Calculated properties

compound	symmetry	case	theory	remark	result
TaWGe$_2$Si$_2$	-	(100)-oriented slab, thickness ≈ 8 Å, indices referred to the ordered cell	DFT-PBEsol	-	density of states within about 0.2 eV of the Fermi level 0.691 states/eV per atom
γ-MoC	P-6m2	(11-20) surface, 7.2 Å film	DFT-PBEsol	-	density of states within about 0.2 eV of the Fermi level 0.476 states/eV per atom
FeSe (iron selenide)	P4/nmm	2D sheet, 1 ML	DFT-PBE	doubtful	density of states within about 0.2 eV of the Fermi level 0.727 states/eV per atom
TiW$_2$	Cmmm	-	DFT-PBEsol	-	density of states within about 0.2 eV of the Fermi level 0.979 states/eV per atom
FeNi4	Immm	-	vdW-DF-cx	-	density of states within about 0.2 eV of the Fermi level 1.158 states/eV per atom; spin polarisation near the Fermi level -69.68 %; largest spin moment on one atom 2.537 μB
TaVN$_2$	Imm2	-	DFT-PBE	doubtful	density of states within about 0.2 eV of the Fermi level 0.089 states/eV per atom
TiWAl4	Amm2	(010) surface, 5.8 Å film	r2SCAN+SOC	-	density of states within about 0.2 eV of the Fermi level 0.734 states/eV per atom
Cr$_2$In (1 1 0)	I4/mmm	thickness t = 10.6 Å	DFT-PBEsol	-	density of states within about 0.2 eV of the Fermi level 0.993 states/eV per atom
beta1-NiZn (1 1 0)	P4/mmm	thickness t = 3.8 Å	DFT (LDA)	-	density of states within about 0.2 eV of the Fermi level 0.564 states/eV per atom
Fe2PtCo	Pmmm	(110) surface, 8.5 Å film	rSCAN	-	density of states within about 0.2 eV of the Fermi level 0.581 states/eV per atom; spin polarisation near the Fermi level -56.75 %; largest spin moment on one atom 3.175 μB
WGeSi (1 0 0)	I4mm	thickness t = 8.2 Å	DFT (LDA)	-	density of states within about 0.2 eV of the Fermi level 0.549 states/eV per atom
CsCl-type LiAg (1 1 0)	-	thickness t = 8.9 Å	r2SCAN+D3(BJ)	-	density of states within about 0.2 eV of the Fermi level 0.294 states/eV per atom
Si$_2$C (disilicon carbide)	Fd$\bar{3}$m	(0 0 1) face, thickness t = 10.1 Å	DFT-r2SCAN	-	density of states within about 0.2 eV of the Fermi level 0.234 states/eV per atom
TiPdGe	P-62m	(10-10) surface, 3.8 Å film	DFT-PBE	-	density of states within about 0.2 eV of the Fermi level 1.314 states/eV per atom
L10 PdPt (1 0 1)	P4/mmm	thickness t = 9.1 Å	DFT-PBEsol	-	density of states within about 0.2 eV of the Fermi level 2.006 states/eV per atom
Ni$_2$CuSn (1 0 0)	Ama2	thickness t = 4.2 Å	BLYP	doubtful	density of states within about 0.2 eV of the Fermi level 0.601 states/eV per atom
Ta$_2$VC$_3$ (0 1 0)	Immm	thickness t = 8.7 Å	DFT-PBEsol	doubtful	density of states within about 0.2 eV of the Fermi level 0.382 states/eV per atom
InGaPSb	R3m	-	DFT-PBE	-	density of states within about 0.2 eV of the Fermi level 0.153 states/eV per atom; mean Fermi velocity 3.628 10⁵ m/s
Hf$_2$MnCo (1 1 0)	P4/mmm	thickness t = 8.8 Å	DFT-PBE	doubtful	density of states within about 0.2 eV of the Fermi level 1.213 states/eV per atom
black arsenic	-	2D sheet, layer count 4	LDA (VWN)	-	density of states within about 0.2 eV of the Fermi level 0.083 states/eV per atom
Ba$_2$BiSb$_2$ (0 0 1)	Immm	thickness t = 15.0 Å	DFT-PBE	-	density of states within about 0.2 eV of the Fermi level 0.500 states/eV per atom
B2 CoAl	Pm-3m	(110) surface, 12.1 Å film	DFT-PBEsol	-	density of states within about 0.2 eV of the Fermi level 0.545 states/eV per atom
InGaTe$_2$ (11$\bar{2}$0)	R$\bar{3}$m	thickness t = 6.3 Å	DFT-PBEsol	-	density of states within about 0.2 eV of the Fermi level 0.304 states/eV per atom
W$_2$MoSi$_6$ (1 0 0)	Fmmm	thickness t = 6.8 Å	WC	-	density of states within about 0.2 eV of the Fermi level 0.679 states/eV per atom